When a (101̄0)-oriented surface of Al₃As₂P (No. 186) (6.9 Å thick film) is calculated with HSE06, the calculated lowest direct bandgap is 2.485 eV.

When a (010) film of Cs2Se (about 10 Å thick, with Tl for the outermost Cs) is calculated with PBEsol, the calculated lowest direct bandgap is 2.019 eV.

We ran HSE06+D3 on a 2D form of BrHIY (No. 160) (3 layers thick) and found that its calculated lowest direct bandgap is 4.056 eV.

We ran GW (G0W0@r2SCAN) on a (001)-oriented surface of rock-salt potassium bromide (No. 225) (13.1 Å thick film) (remark: doubtful) and found that its calculated lowest direct bandgap is 7.475 eV. Measurements on bulk KBr (Fm-3m) find a band gap of 7.5 eV.

We ran HSE06 on a (010)-oriented surface of Na₂Ni₂S₄Ti (No. 12) (3.5 Å thick film) and found that its calculated lowest direct bandgap is 1.601 eV.

When a (112̄0)-oriented surface of Al₃In₂P₃Sb₂ (No. 160) (6.2 Å thick film) is calculated with HSE06, the calculated lowest direct bandgap is 0.782 eV.

When Ti2Pt2InBi (I-42d) is calculated with HISS, the calculated lowest direct bandgap is 1.185 eV.

When a (101̄0)-oriented surface of LaLi₂NaP₂ (No. 164) (11.1 Å thick film) is calculated with HSE06, the calculated lowest direct bandgap is 1.361 eV.

We ran MS0 on the (001) surface of MgRuO4 (P21/c) (5.0 Å film) and found that its calculated lowest direct bandgap is 0.447 eV.

When AlLuMgO₄ (No. 160) is calculated with HSE06, the calculated lowest direct bandgap is 5.665 eV.

We ran HISS on the (110) surface of Ba2AuSb (Fm-3m) (14.3 Å film) and found that its calculated lowest direct bandgap is 1.090 eV.

When a (010)-oriented surface of AuLaS₂ (No. 12) (9.2 Å thick film) is calculated with HSE03, the calculated lowest direct bandgap is 2.532 eV.

We ran HISS+SOC on a (010)-oriented surface of AuLaSSrTe₂ (No. 63) (7.2 Å thick film) and found that its calculated lowest direct bandgap is 1.750 eV.

We ran HSE06 on a (010)-oriented surface of AuClTe₂ (No. 8) (8.0 Å thick film) and found that its calculated lowest direct bandgap is 0.629 eV.

We ran HISS on B₂MgS₄ (No. 87) and found that its calculated lowest direct bandgap is 3.760 eV.

When a (112̄0)-oriented surface of CdO₆TeTi (No. 149) (7.7 Å thick film) is calculated with r2SCAN+D3(BJ)-ATM, the calculated lowest direct bandgap is 2.489 eV.

When the (11-20) surface of ZnTe (P6422) (5.0 Å film) is calculated with HSE06, the calculated lowest direct bandgap is 2.006 eV. As measured, bulk ZnTe (F-43m) has a band gap of 2.26 eV (298 K).

When a (100)-oriented surface of AlInO₃ (No. 62) (10.5 Å thick film) is calculated with r²SCAN, the calculated lowest direct bandgap is 2.380 eV.

We ran HSE06 on a (112̄0)-oriented surface of As₃Cd₂KZn₂ (No. 166) (6.3 Å thick film) and found that its calculated lowest direct bandgap is 1.140 eV.

We ran HSE06 on a (010)-oriented surface of Se₃Tl₂Zr (No. 11) (4.0 Å thick film) and found that its calculated lowest direct bandgap is 2.649 eV.

We ran HSE06 on Ag₆TeO₆ (silver orthotellurate) (No. 148) and found that its calculated lowest direct bandgap is 1.876 eV.

When a (001)-oriented surface of AgBS₂ (No. 15) (4.6 Å thick film) is calculated with HSEsol, the calculated lowest direct bandgap is 3.305 eV.

We ran HSE06 on ordered Sc₀.₆Ga₀.₄N (No. 71) and found that its calculated lowest direct bandgap is 2.179 eV.

We ran HSE06 on a (0001)-oriented film of AcAt₃ (thickness of about 12 Å, with substitution of the outermost At by I) and found that its calculated lowest direct bandgap is 3.227 eV.